Calculated properties

When an As dopant on a N site (As_N) in beta-silicon nitride (6h N position, q = +2, off-site As in a V_N–As_i-like configuration) is calculated with r2SCAN meta-GGA, the As–Si distance for the 2 nearest Si atoms among the neighbors of As and of its initial site is 2.31 Å, the longitudinal force constant between As and each of the 2 nearest Si atoms neighboring it or its starting site is 10.8 eV/Å², the As–Si distance for the 3rd nearest Si atom among the neighbors of As and of its initial site is 2.78 Å and the stretching constant k(As–Si) for the 3rd nearest Si among atoms neighboring As or its starting site is 3.9 eV/Å².
When As on Si's site in diamond cubic Si (space group Fd-3m) (charge +1) is calculated with HSE06 hybrid DFT, the separation between the arsenic atom and each of its 4 nearest silicon atoms is 2.41 Å and the As–Si bond-stretching stiffness for each of the 4 Si atoms closest to As is 6.6 eV/Å².